Computed values

1. CdSeTe₄Zn₄ (Cm), Sb substituting for Cd, 1 in 5: r2SCAN lattice constant a 7.553 Å, cell parameter along the b axis 21.48 Å, c-axis length 4.341 Å, mean distance between the dopant and its 4 nearest neighbours 2.978 Å, relative change in volume per atom 0.934 %
2. As₅Ga₃In₄P₂ (Cm), N substituting for P (site 2 of 2), 1 in 6: r2SCAN lattice constant a 7.118 Å, cell parameter along the b axis 4.110 Å, c-axis length 23.80 Å, mean distance between the dopant and its 4 nearest neighbours 2.165 Å, relative change in volume per atom -2.030 %
3. Sr₂Pd₃P₃ (strontium palladium phosphide) (Immm), Ca substituting for Sr (next to 6 P and 8 Pd), 25% Ca: r2SCAN lattice constant a 4.177 Å, cell parameter along the b axis 4.211 Å, c-axis length 34.24 Å, mean distance between the dopant and its 14 nearest neighbours 3.195 Å, relative change in volume per atom -1.625 %
4. V-Mo-Ru compound V₆MoRu (P4/mmm), Ta substituting for vanadium (site 1 of 3), 1 in 24: r2SCAN lattice constant a 4.247 Å, c-axis length 6.028 Å, mean distance between the dopant and its 8 nearest neighbours 2.637 Å, relative change in volume per atom 1.109 %
5. CrTi₂NbN₄ (chromium titanium niobium nitride) (P2/m): r2SCAN lattice constant a 5.205 Å, cell parameter along the b axis 3.018 Å, c-axis length 5.255 Å, ρ_calc 6.327 g/cm^3, average nearest-neighbor distance ⟨dNN⟩ 2.116 Å, average distance d_avg from Nb to the 6 nearest atoms 2.172 Å
6. Y-Cu-Ga compound Y₃Cu₂Ga₇ (R3̄m): r2SCAN lattice constant a 5.422 Å, c-axis length 25.04 Å
7. AsGa₃PSb (P4̄m2): r2SCAN lattice constant a 4.069 Å, c-axis length 17.24 Å
8. Ta-Ti-Mo compound TaTi₂Mo₅ (Fmmm): r2SCAN lattice constant a 6.322 Å, cell parameter along the b axis 6.316 Å, c-axis length 12.73 Å, ρ_calc 9.886 g/cm^3, average nearest-neighbor distance ⟨dNN⟩ 2.736 Å, average distance d_avg from Ti to the 8 nearest atoms 2.750 Å
9. Ca-Ru-Zn compound CaRuZn (C2/m): r2SCAN lattice constant a 9.247 Å, cell parameter along the b axis 5.453 Å, c-axis length 5.144 Å
10. Ge₂Sb₄Se₃Te₅ (Cm), As substituting for Se (next to 3 Sb), 1 in 9: r²SCAN+rVV10 lattice constant a 7.156 Å, cell parameter along the b axis 4.149 Å, c-axis length 27.22 Å, mean distance between the dopant and its 3 nearest neighbours 2.749 Å, relative change in volume per atom -1.257 %
11. CdZn₃O₄ (cadmium zinc oxide) (Pm): r2SCAN lattice constant a 5.756 Å, cell parameter along the b axis 3.307 Å, c-axis length 10.76 Å
12. ScSe₃Si, Ge substituting for Si in a sheet, 1 in 8: HSE06 lattice constant a 6.508 Å, vertical distance between the top and bottom atoms 3.466 Å, mean distance between the dopant and its 4 nearest neighbours 2.351 Å, relative change in area per atom 0.327 %
13. Y-Pd-Au-Al compound Y₂PdAu₃Al₄ (P4̄m2), Fe substituting for Pd, 1 in 4: r2SCAN lattice constant a 4.260 Å, c-axis length 10.53 Å, mean distance between the dopant and its 4 nearest neighbours 2.522 Å, relative change in volume per atom -0.323 %
14. Sr₂PtPd₃Si₄ (strontium platinum palladium silicide) (C222), Ag substituting for Pd (4-fold site), 1 in 9: r2SCAN lattice constant a 6.056 Å, cell parameter along the b axis 6.059 Å, c-axis length 10.14 Å, mean distance between the dopant and its 4 nearest neighbours 2.561 Å, relative change in volume per atom 0.582 %
15. BIn₃N₄ (P4̄3m), Ge substituting for B, 1 in 8: r2SCAN lattice constant a 4.671 Å, mean distance between the dopant and its 4 nearest neighbours 1.882 Å, relative change in volume per atom 1.928 %
16. HfTiB4 (I-4m2), Nb substituting for Ti, 1 in 9: r2SCAN lattice constant a 3.207 Å, c-axis length 10.77 Å, mean distance between the dopant and its 12 nearest neighbours 2.433 Å, relative change in volume per atom 0.331 %